## (11-20) Cd2Hg2STe3 surface (R3m, #160), 6.7 Å thick film
HSEsol results
computed smallest direct gap: 1.654 eV